Crystal	Space group	System	Theory	Theoretical smallest direct gap [eV]
Ag2CdZrS4	I-42m	-	PBEsol	1.399
InGa2P3	Cmc21	biaxially strained by -2.4% in the (100) plane	DSH	2.019